Simulation summary

## CuAl in C2/m, interstitial H, cell with β = 125°
r²SCAN + defect scattering theory results
remark: not checked against measurements
residual resistivity in the dilute limit (averaged over directions): 2.17 μΩ cm per at.%
residual resistivity in the dilute limit (along a): 2.81 μΩ cm per at.%
residual resistivity in the dilute limit (along b): 1.57 μΩ cm per at.%
residual resistivity in the dilute limit (along c): 2.38 μΩ cm per at.%

## one added water molecule (whole or as two hydroxyls) in amorphous In-Ga oxide (In:Ga = 1:1), at a site beside a void where it rests at charge 0 as two hydroxyls, with O bonded to Ga at 1.86 Å, In at 2.05 Å, and O bonded to In at 2.12 Å, In at 2.17 Å, Fermi level at the conduction band minimum, against water vapour
DD-PBE0 results
remark: a learned potential made the glass; not checked against measurements, and a related check on crystals missed; without dispersion; one site in one model; includes a lasting rearrangement of the glass
formation energy (charge 0): -1.15 eV

## (2×1)-reconstructed Si(100) surface with each dimer atom capped by a single H, band of the Si-H stretch of SiH bonded to three Si (2 modes per cell) at the reacting site before the step Si-H* + MoO2Cl2 → Si-MoO2Cl* + HCl, cell covering 1.2 square nanometres
r²SCAN+rVV10 results
harmonic wavenumber (intensity-weighted mean): 2156 cm-1
anharmonic wavenumber (Morse estimate): 2075 cm-1
harmonic wavenumber with D in place of H: 1551 cm-1

## peroxide defect (q = +2) formed by hole self-trapping in amorphous In-Zn oxide with In:Zn = 2:1, on atoms within a few Å of an O site at the top of the valence band, originally bonded to Zn at 1.90 Å, Zn at 1.91 Å, Zn at 1.98 Å, Zn at 2.11 Å, Fermi level at the conduction band minimum, against the perfect film
DD-PBE0 results
remark: a learned potential made the glass; not checked against measurements, and a related check on crystals missed; one site in one model
formation energy (charge +2): 3.12 eV

## first transition state in the aqueous cleavage of the Si-H bond of SiH(SiH3)2-H (a cluster model of silicon) by HF, 3 further explicit waters, etchant at 1 mol/L, associative path; at this point: Si-F forms and 2 H transfers
ωB97M-V/SMD//B3LYP-D4 results
Si-H Wiberg bond order (bond to the leaving group): 0.91
intrinsic atomic orbital charge on the central Si: 0.45 e
intrinsic atomic orbital charge on the leaving H: -0.16 e
Si-F Wiberg bond order (forming bond): 0.24

## C2H2 dissociation (C2H2* → 2 CH*) on the Si termination of PtSi(011) (b < a < c setting)
harmonic transition-state theory on RPBE//rev-vdW-DF2 results
remark: the surface itself rearranges
log10 of the forward rate constant in s⁻¹ (200 °C): -18.4
log10 of the forward rate constant in s⁻¹ (300 °C): -13.0
log10 of the forward rate constant in s⁻¹ (400 °C): -9.2
log10 of the backward rate constant in s⁻¹ (300 °C, per site at unit coverages): 5.0
log10 of the reaction probability per collision from the gas (300 °C): -14.0

## zinc-blende Si0.5Ge0.5 in No. 216, Y_Si, ordered compound, not a random alloy, M_tot(q = 0) = 1 μB, M_tot(q = -1) = 0 μB
HISS results
remark: other motions may carry the capture; such barriers missed their lab check, and real ones can be far lower
Marcus capture barrier (electron capture at charge 0): 0.54 eV

## electron-induced heterolysis Hf(NH2)3 → Hf(NH2)2⁺ + NH2⁻ in the gas phase
B2GP-PLYP-D3(BJ)//ωB97X-D3(BJ) results
remark: not checked against measurements
thermochemical threshold energy at 0 K: 9.92 eV